Calculated properties

Formula	Space group	Functional	Remark	Energy of mixing from Cs2NbI6 and Rb2NbI6 in the Fm-3m structure [meV/atom]
CsRbNbI6	F-43m	PET-OMAD-S (machine-learned potential)	doubtful: the cell and its end members may not have kept one structure	0.305